1. orthorhombic CaS2 (Immm): TASK calculated minimum vertical band gap 2.413 eV
2. triclinic Be2Zn3CdS4Te2 (P1): GGA-PBEsol electron effective mass 0.18 m₀
3. Sc6Zn2CO (Fm-3m): MS0 (remark: doubtful: the cell and its end members may not have kept one structure) enthalpy of mixing ΔH_mix from the Pm-3m end members Sc3ZnO and Sc3ZnC -45.83 meV atom⁻¹
4. trigonal Ga2NAs (P3m1), +0.5% equibiaxial strain in (0001): GGA-PBEsol room-temperature resistivity 43.2 μΩ-cm
5. GeSi5C6 (P3m1): evGW0@PBEsol calculated bandgap 2.56 eV
6. tetragonal MnPt8 (I4/mmm): MACE-MPA-0 (machine-learned potential) bulk modulus 242 GPa
7. Mg2CdHgTe4 (I-4): HSE (remark: without LO-TO splitting) highest Γ-point phonon frequency 255 cm⁻¹
8. Ga2S2Te (I41md): PBE0 calculated bandgap 3.73 eV
9. rhombohedral In2Ga2PAs3 (R3m), pressure: 1 GPa: DFT-LDA cell volume per atom 23.9 Å^3/atom
10. monoclinic In2SnBi2 (C2/m): MS-B86bl calculated bandgap 0.00 eV
11. MgZn2WN4 (I-42m): GGA-PBEsol lowest zone-center optical phonon frequency (negative if imaginary) 150.4 cm⁻¹
12. tetragonal SrAgLaIn (P4mm): PET-MAD-S 1.6 (machine-learned potential) bulk modulus 37 GPa
13. CsLi2As (R-3m): RPA@r2SCAN (remark: doubtful: it includes the strain energy of another functional's geometry) formation enthalpy -0.72 eV per atom
14. tetragonal FeGe2 (I4/mcm), pressure: 3 GPa: GGA-PBEsol total magnetic moment per atom 0.34 μB/atom
15. TiNbRu2 (P4/mmm), +1.2% shear strain between [100] and [001]: r²SCAN (remark: without LO-TO splitting) highest Γ-point phonon frequency 257 cm⁻¹
16. CoSbS4 (C2/m): r2SCAN+rVV10 mean distance between the antimony site and the 6 closest atoms 2.510 Å
17. cubic Laves phase NbCr2, +1.6% axial strain along [001] at fixed cross-section: HSE (remark: without LO-TO splitting) highest Γ-point phonon frequency 404 cm⁻¹
18. LiNaMoO4 (I-4): HSE calculated bandgap 6.16 eV
19. triclinic BaSrPd4Sn4 (P-1): PET-OMAD-S (machine-learned potential) cell volume per atom 23.9 Å^3/atom
20. hexagonal RbY2TlS4 (P-6m2): PET-OMat-S (machine-learned potential) bulk modulus 43 GPa
21. trigonal Cu2ZrP2 (P-3m1), [0001] axis strained uniaxially by +1.5%: PET-OMat-S (machine-learned potential) cell volume per atom 15.7 Å^3/atom
22. Rh2O3(II)-type Ga2O3: r²SCAN calculated bandgap 3.25 eV [expt.: Ga2O3 (C2/m): band gap 4.9 eV (bulk)]
23. InHfZn (I4mm): GGA-PBEsol room-temperature resistivity 22.4 μΩ-cm
24. trigonal Ba3Ag2Cd2As4 (P-3m1): PBEsol+D3(BJ) (remark: doubtful: it includes the strain energy of another functional's geometry) formation enthalpy -0.72 eV per atom